## monoclinic Cd4Mg3ZnS2Te6 (space group Cm, #8)
r²SCAN results
computed band gap: 1.5 eV